Simulation summary

We ran DFT (PBEsol) on ZnCdGaAl3O8 [R3m, No. 160] ((0001)-plane biaxial strain: +1.5%) and found that its calculated minimum vertical band gap is 2.720 eV. When In6PAs5 [P3m1, No. 156] is calculated with HSE06 hybrid DFT, the calculated minimum vertical band gap is 0.504 eV. We ran GW (G0W0@PBE) on ordered AlP0.25As0.75 [I-42m, No. 121] and found that its calculated minimum vertical band gap is 2.131 eV. When ordered K0.5Na1.5Ga3 [I4mm, No. 107] (at a pressure of 4.5 GPa) is calculated with r2SCAN meta-GGA (remark: doubtful: the gap is so narrow that the bands may be crossed or inverted), the calculated minimum vertical band gap is 0.597 eV.